| Compound | Case | Theory | Remark | IP (average of both sides) [eV] | Mean electron affinity of the two faces [eV] | Calculated band gap E$_g$ (counting any surface states) [eV] |
|---|---|---|---|---|---|---|
| isolated slab with 8 metal-atom layers built from bulk ferroelectric Pca21 HfO$_2$ in the (110) orientation | polar axis [001], NH occupying surface O sites at a coverage of 1 per 36 Å² on each face | one-shot HSE06 on r2SCAN+rVV10 orbitals and geometries | not checked against measurements; sensitive to the arrangement of H; the k-mesh can miss a band edge | 6.14 | 1.28 | 4.9 |
| unsupported (110) nanosheet comprising 8 cationic layers of m-Hf$_{0.5}$Zr$_{0.5}$O$_2$ (P21/c) | 38 Å² in-plane cell with alternate Hf and Zr layers, 3 O removed and 3 NH substituted at each of the two surfaces | HSE06 on r2SCAN+rVV10 geometries | not checked against measurements; sensitive to the arrangement of H; the k-mesh can miss a band edge | 5.62 | 1.16 | 4.5 |
| free-standing ZrO$_2$ slab (parent phase: non-polar orthorhombic Pbcn, orientation: (110), cation layers: 4) | planes indexed using lattice constants 5.0, 5.6, 5.2 Å, after adsorption of 3 H$_2$O on each face of the 39 Å² cell | r2SCAN+rVV10 | not checked against measurements; the Pbcn crystal isn't quite a minimum; it may have no barrier to the lower form; some molecules are loosely bound and turn easily; sensitive to the arrangement of H; only metastable; the k-mesh can miss a band edge | 7.14 | 2.39 | 4.8 |